Computed values

Li2NbO3 (C2/m), V substituting for Nb, 1 in 6
functional: optB88-vdW
remark: doubtful: it includes the strain energy of another functional's geometry
substitution energy: 0.20 eV

marcasite-type CoSe2, point defect Al(Co), substituted fraction x = 1/8
functional: PET-OMat-S (machine-learned potential)
substitution energy: -0.22 eV

monoclinic HfZrAs2S2 (C2), point defect Ge(As), substituted fraction x = 1/10
functional: r²SCAN+SOC
remark: doubtful: it includes the strain energy of another functional's geometry
substitution energy: 1.11 eV

orthorhombic Ga3Al3P2As4 (Pmm2), point defect Si(Ga) (next to 3 As and 1 P), substituted fraction x = 1/6
functional: PBEsol+D3(BJ)
remark: doubtful: it includes the strain energy of another functional's geometry
substitution energy: 1.27 eV

monoclinic K2Sn2S5 (C2/c), point defect Se(S) (site 1 of 3), substituted fraction x = 1/20
functional: LDA
remark: doubtful: it includes the strain energy of another functional's geometry
substitution energy: 0.22 eV

monoclinic BiSb3Se6 (P21/m), point defect S(Se) (site 4 of 6), substituted fraction x = 1/24
functional: r²SCAN+D4
remark: doubtful: it includes the strain energy of another functional's geometry
substitution energy: -0.17 eV

RuO2 (Pa-3), C substituting for O, 1 in 16
functional: PBEsol
substitution energy: 4.58 eV

monoclinic VNb2TaO8 (P2/m), point defect Fe(Nb), substituted fraction x = 1/4
functional: r²SCAN
substitution energy: 1.94 eV